DFT results

Task: estimate the AM05 result for a (0 1 0) slab of Rb2TiBr4I2 (C2/m, No. 12) (15.0 Å thick film).
Answer: E_vac − E_VBM 5.71 eV

Task: estimate the HSE06 result for the (100) surface of BaAg2In2 (P4/nmm) (7.2 Å film) (remark: doubtful: the cells may differ in a second way, such as a distortion that only some of them made, so their differences needn't come from the stated change).
Answer: work function φ 3.17 eV